MgRh2Si in Fm-3m, (110) surface, 6.3 Å film; DFT-HSE06 (remark: doubtful: it includes the strain energy of another functional's geometry); surface formation energy: 1.56 J/m^2
rhombohedral Zn3AuMg4(10-10) in R-3m, 5.3 Å slab; BEEF-vdW (remark: doubtful: it includes the strain energy of another functional's geometry); surface formation energy: 0.77 J/m^2
monoclinic SnPb2MgSe4(010) in C2/m, 4.2 Å slab; PET-MAD-S 1.6 (machine-learned potential); surface formation energy: 0.21 J/m^2
ilmenite SnZnO3(0001), 4.7 Å slab; DFT-PBEsol; surface formation energy: 0.45 J/m^2
orthorhombic VAgCs2S4(010) in Fddd, 17.4 Å slab; N12 (remark: doubtful: it includes the strain energy of another functional's geometry); surface formation energy: 0.15 J/m^2
hexagonal Zr2BTe(11-20) in P63/mmc, 7.2 Å slab; DFT-PBEsol; surface formation energy: 1.90 J/m^2
V2CuGa in P21/m, (010) surface, 6.2 Å film; DFT (LDA) (remark: doubtful: it includes the strain energy of another functional's geometry); surface formation energy: 2.29 J/m^2
tetragonal In4AuPd(101) in P4/mmm, 14.9 Å slab; vdW-DF3-opt2 (remark: doubtful: it includes the strain energy of another functional's geometry); surface formation energy: 0.77 J/m^2
orthorhombic Al2AgMgSr(010) in Imm2, 9.0 Å slab; r2SCAN+D3(BJ)-ATM; surface formation energy: 1.04 J/m^2
rhombohedral Ni4Pd2Pt(11-20) in R3m, 4.0 Å slab; DFT-r2SCAN; surface formation energy: 2.04 J/m^2
tetragonal Sn3InSe4(110) in P4/mmm, 14.8 Å slab; r2SCAN+SOC (remark: doubtful: it includes the strain energy of another functional's geometry); surface formation energy: 0.21 J/m^2
tetragonal AlLiSe2(110) in I-42d, 4.1 Å slab; PET-OMat-S (machine-learned potential); surface formation energy: 0.23 J/m^2